Computed values

1. RhPd3 (100) (space group No. 139), 3.9 Å film: GGA-PBEsol calculated energy gap 0.00 eV